Simulation summary

* cubic ordered In<sub>0.25</sub>Al<sub>0.75</sub>P (P-43m), Gd at the In position (Gd<sub>In</sub>), ordered phase of the alloy: HSE06 distance from the Gd atom to its nearest neighbour, P (charge 0) 2.65 Å, displacement of the Gd atom from the lattice site (charge 0) 0.02 Å